{"compound": "CuCo", "space_group": "No. 221", "system": "external pressure of 10 GPa", "method": "r2SCAN+rVV10", "remark": "doubtful: it includes the strain energy of another functional's geometry", "enthalpy relative to the P-3m1 structure [meV/atom]": 267.4}